Simulation summary

rhombohedral Ga$_6$Al$_2$P$_5$Sb$_3$ (space group R3m), neutral P$_{Al}$ center (site 2 of 2), 48-atom cell, from the pure elements by DFT (PBEsol) → ΔE$_f$ 1.62 eV